DFT results

Al2CuPt3(110) surface in #123, slab thickness = 4.0 Å | HSE12s+SOC (remark: doubtful: it includes the strain energy of another functional's geometry) | surface energy 1.64 J/m²
MgGa in P-6m2, (11-20) surface, 9.5 Å film | HSE12 | calculated band gap 0.00 eV
Ca3Zn in Pnma, (010) surface, 14.9 Å film | OFR2 (remark: doubtful: it includes the strain energy of another functional's geometry) | surface energy 0.56 J/m²
AgIrRu6 in #123, neutral Ir-site vacancy (V(Ir)), simulation box of 32 atoms | DFT (r2SCAN) | density of states within about 0.4 eV of the Fermi level 1.294 states/eV per atom
Al4Ir2Rh in #10 | BEEF-vdW | volume 15.1 Å³ per atom
BaBi4O12Sr in #12 | vdW-DF | mean electron effective mass 0.40 electron masses
ScNi in Pm-3m, (110) surface, 4.4 Å film | DFT-PBEsol | density of states within about 0.2 eV of the Fermi level 0.780 states/eV per atom
Ru4Ni3, (100) film, about 8 Å thick ({221} on the underlying cubic axes), with Fe for the outermost Ru | HISS | density of states within about 0.2 eV of the Fermi level 0.392 states/eV per atom | spin polarisation near the Fermi level -12.73 % | largest spin moment on one atom 3.339 μB
Br5ClCs2Ir(100) surface in #107, slab thickness = 14.7 Å | DFT (LDA) | net magnetic moment 0.11 μB per atom
CNbSnV(11-20) surface in #187, slab thickness = 7.9 Å | hybrid DFT (HSE06) (remark: doubtful: it includes the strain energy of another functional's geometry) | surface energy 2.05 J/m²
Ni2Ru2Co4Si3Ge in Pm | DFT-PBEsol | formation energy -0.43 eV per atom
Mg5Pt3 in #2, neutral Pt-site vacancy (V(Pt)) (8-fold site), 32-atom cell, Pt-rich growth conditions | DFT-PBEsol | formation energy 1.63 eV